crystal, symmetry, functional, result, measured
Cs1 Ga1 Pt2, I-42d, r2SCAN+rVV10, ρ 9.30 g/cm^3; ΔE vs. competing phases 498 meV per atom; cohesive energy 3.92 eV atom⁻¹; total DOS at the Fermi energy 0.00 per eV per atom, -
Cu1 Se7 Si1 Y3, P6_3, r2SCAN meta-GGA, ρ 5.45 g/cm^3; ΔE vs. competing phases -2 meV per atom; cohesive energy 4.75 eV atom⁻¹, "density = 5.565 g/cm³ (hexagonal, calculated from X-ray cell)"
Al1 Nb4 O14 Si1 Sr3 Y1, P2_1, SCAN, ρ 5.30 g/cm^3, -
In1 K1 Te2, I-42d, r2SCAN+rVV10, ρ 4.36 g/cm^3; ΔE vs. competing phases 76 meV per atom; cohesive energy 2.95 eV atom⁻¹, -
Ag1 S1, P6_3/mmc, r2SCAN+rVV10, ρ 5.36 g/cm^3; ΔE vs. competing phases 61 meV per atom; cohesive energy 3.16 eV atom⁻¹; total DOS at the Fermi energy 0.29 per eV per atom, -
C8 Hf4 Mg1 Nb6 Pb4, P2/m, r2SCAN meta-GGA, ρ 10.14 g/cm^3; ΔE vs. competing phases 52 meV per atom; cohesive energy 6.62 eV atom⁻¹; total DOS at the Fermi energy 0.22 per eV per atom, -
F48 Sn7 Ti8 Tl1, P4/mmm, r2SCAN meta-GGA, ρ 3.12 g/cm^3; ΔE vs. competing phases 73 meV per atom; cohesive energy 4.77 eV atom⁻¹, -
Au2 Ba1 O2, I4_1/amd, r2SCAN+rVV10, ρ 10.02 g/cm^3; ΔE vs. competing phases 102 meV per atom; cohesive energy 4.39 eV atom⁻¹, -
LaY6MoSi8O28, P1, r2SCAN meta-GGA, ρ 4.21 g/cm^3; ΔE vs. competing phases 39 meV per atom; cohesive energy 6.78 eV atom⁻¹, -
Ba2 Ca1 O10 Si2 Sr3, Cmcm, HSE06 hybrid DFT, ρ 5.02 g/cm^3; ΔE vs. competing phases 37 meV per atom, -
N1 O2 Sm1 Ti1, P2_1, r2SCAN meta-GGA, ρ 6.88 g/cm^3, -
Ba1 K2 La2 O13 Ti4, I4/mmm, r2SCAN meta-GGA, ρ 5.15 g/cm^3; cohesive energy 6.40 eV atom⁻¹, -
Al2 N3 Pr1, Cmc2_1, r2SCAN meta-GGA, ρ 5.02 g/cm^3, -
B1 Bi1 O4 Tl2, P-1, r2SCAN meta-GGA, ρ 7.70 g/cm^3; ΔE vs. competing phases 37 meV per atom; cohesive energy 4.50 eV atom⁻¹, -
Ca1 O6 Sb1 Y1 Zn1, Pc, r2SCAN+rVV10, ρ 5.81 g/cm^3; ΔE vs. competing phases 16 meV per atom; cohesive energy 5.46 eV atom⁻¹, -
Hg14 Ra21 Sb4, Fmmm, r2SCAN+rVV10, ρ 8.29 g/cm^3; ΔE vs. competing phases 56 meV per atom; cohesive energy 2.08 eV atom⁻¹; total DOS at the Fermi energy 0.67 per eV per atom, -
Al2 Pt3 Sr1, P6/mmm, r2SCAN meta-GGA, ρ 11.03 g/cm^3; cohesive energy 5.44 eV atom⁻¹; total DOS at the Fermi energy 0.224 per eV per atom, -
NbFeGe2, Pbam, r2SCAN meta-GGA, ρ 8.31 g/cm^3; ΔE vs. competing phases 55 meV per atom; cohesive energy 4.94 eV atom⁻¹; total DOS at the Fermi energy 0.44 per eV per atom, -
Pb4Ho3ScO14, R-3m, r2SCAN meta-GGA, ρ 8.96 g/cm^3, -
LiZnBeAlSe4, Pc, r2SCAN+rVV10, ρ 4.18 g/cm^3; ΔE vs. competing phases 21 meV per atom; cohesive energy 3.76 eV atom⁻¹, -
Ru3Zn2Al2, I4/mmm, r2SCAN meta-GGA, ρ 8.63 g/cm^3; cohesive energy 4.53 eV atom⁻¹; total DOS at the Fermi energy 0.705 per eV per atom, -
S9 V5, C2/m, r2SCAN meta-GGA, ρ 3.58 g/cm^3; ΔE vs. competing phases 36 meV per atom; cohesive energy 4.65 eV atom⁻¹; total DOS at the Fermi energy 0.31 per eV per atom, -
Ti3TaW2C6, P63mc, r2SCAN meta-GGA, ρ 10.24 g/cm^3; ΔE vs. competing phases 22 meV per atom; cohesive energy 7.66 eV atom⁻¹; total DOS at the Fermi energy 0.23 per eV per atom, -
Bi1 Ni5 S4, P4/mmm, r2SCAN+rVV10, ρ 7.25 g/cm^3; ΔE vs. competing phases 74 meV per atom; cohesive energy 4.30 eV atom⁻¹; total DOS at the Fermi energy 0.30 per eV per atom, -